Calculated properties

r2SCAN run on rhombohedral Cu2 Mg1 Se2 in R3̄m, #166 finished: nearest neighbours (Cu–Se) = 2.42 Å, nearest neighbours (Cu–Mg) = 2.71 Å
r2SCAN run on rhombohedral Rh2 Ru1 Sc4 in R3̄m, #166 finished: nearest neighbours (Sc–Rh) = 2.73 Å, nearest neighbours (Sc–Ru) = 2.74 Å
r2SCAN run on orthorhombic Cu1 F8 Mg2 Na1 in Cmmm, #65 finished: nearest neighbours (Cu–F) = 1.88 Å, nearest neighbours (Mg–F) = 1.96 Å, nearest neighbours (Na–F) = 2.11 Å
r2SCAN run on monoclinic Ag1 Sc1 Se2 in Cm, #8 finished: nearest neighbours (Ag–Se) = 2.66 Å, nearest neighbours (Sc–Se) = 2.68 Å
r2SCAN run on tetragonal Al1 La2 Zn7 in P4̄m2, #115 finished: nearest neighbours (Zn–Zn) = 2.49 Å, nearest neighbours (Zn–Al) = 2.57 Å, nearest neighbours (La–Zn) = 3.29 Å
r2SCAN run on Sr3Mg2In7 in R-3m finished: nearest neighbours (Mg–In) = 2.98 Å, nearest neighbours (In–In) = 3.08 Å, nearest neighbours (Sr–In) = 3.60 Å, nearest neighbours (Sr–Mg) = 3.65 Å
r2SCAN run on orthorhombic Pd1 Sn6 Y2 in Cmmm, #65 finished: nearest neighbours (Pd–Sn) = 2.77 Å, nearest neighbours (Sn–Sn) = 2.96 Å, nearest neighbours (Y–Sn) = 3.19 Å
r2SCAN run on hexagonal Pt2 Y3 Zn3 in P6̄2m, #189 finished: nearest neighbours (Pt–Zn) = 2.83 Å, nearest neighbours (Y–Pt) = 2.89 Å
r2SCAN+U run on orthorhombic K3 Mo1 O4 in Pmn2₁, #31 finished: nearest neighbours (Mo–O) = 1.83 Å, nearest neighbours (K–O) = 2.53 Å
r2SCAN run on trigonal Ag2 S6 Sc2 Zr1 in P3̄1m, #162 finished: nearest neighbours (Zr–S) = 2.57 Å, nearest neighbours (Sc–S) = 2.59 Å, nearest neighbours (Ag–S) = 2.76 Å
r2SCAN run on orthorhombic Mg5 Pd2 Zn5 in Immm, #71 finished: nearest neighbours (Zn–Zn) = 2.42 Å, nearest neighbours (Pd–Zn) = 2.52 Å, nearest neighbours (Mg–Pd) = 2.74 Å
r2SCAN+rVV10 run on triclinic C₁₀H₃Br₂Cl₂IN₂ in P1, #1 finished: nearest neighbours (C–H) = 1.08 Å, nearest neighbours (C–N) = 1.32 Å, nearest neighbours (C–C) = 1.39 Å, nearest neighbours (C–Cl) = 1.72 Å, nearest neighbours (C–Br) = 1.88 Å, nearest neighbours (C–I) = 2.09 Å
r2SCAN run on hexagonal In2 Ir12 Si7 in P6̄, #174 finished: nearest neighbours (Ir–Si) = 2.28 Å, nearest neighbours (Ir–In) = 2.97 Å
r2SCAN run on monoclinic Cu1 La2 Pd2 in C2/m, #12 finished: nearest neighbours (Pd–Cu) = 2.52 Å, nearest neighbours (La–Pd) = 3.06 Å, nearest neighbours (La–Cu) = 3.08 Å
r2SCAN+rVV10 run on monoclinic In2 Na1 Pa1 Se4 in P2/m, #10 finished: nearest neighbours (Pa–Se) = 2.70 Å, nearest neighbours (Na–Se) = 2.94 Å, nearest neighbours (In–Se) = 3.11 Å
r2SCAN run on cubic Al4 Sn1 Y1 in F4̄3m, #216 finished: nearest neighbours (Al–Al) = 2.76 Å, nearest neighbours (Al–Sn) = 3.24 Å, nearest neighbours (Y–Al) = 3.24 Å
r2SCAN run on trigonal C1 Hf6 O1 in P3̄1c, #163 finished: nearest neighbours (Hf–C) = 2.23 Å, nearest neighbours (Hf–O) = 2.27 Å
r2SCAN run on Nb2Ni9Pd in P4/mmm finished: nearest neighbours (Nb–Ni) = 2.49 Å, nearest neighbours (Ni–Ni) = 2.54 Å, nearest neighbours (Ni–Pd) = 2.57 Å
r2SCAN+rVV10 run on SbClF8 in P-1 finished: nearest neighbours (Cl–F) = 1.58 Å, nearest neighbours (Sb–F) = 1.88 Å
r2SCAN+rVV10 run on monoclinic Cl6 In5 Li1 in C2/m, #12 finished: nearest neighbours (Li–Cl) = 2.49 Å, nearest neighbours (In–Cl) = 2.83 Å
r2SCAN run on hexagonal Bi1 Mg14 Ni1 in P6̄m2, #187 finished: nearest neighbours (Mg–Ni) = 2.94 Å, nearest neighbours (Mg–Mg) = 2.98 Å, nearest neighbours (Mg–Bi) = 3.14 Å
r2SCAN run on rhombohedral Er1 Li4 Se8 Y3 in R3̄m, #166 finished: nearest neighbours (Er–Se) = 2.84 Å, nearest neighbours (Li–Se) = 2.84 Å, nearest neighbours (Y–Se) = 2.85 Å
r2SCAN+U run on KFeTeO6 in P312 finished: nearest neighbours (Fe–O) = 1.87 Å, nearest neighbours (Te–O) = 1.93 Å, nearest neighbours (K–O) = 2.74 Å
r2SCAN run on TaNi9As2 in P4/mmm finished: nearest neighbours (Ni–As) = 2.51 Å, nearest neighbours (Ni–Ni) = 2.53 Å, nearest neighbours (Ta–Ni) = 2.53 Å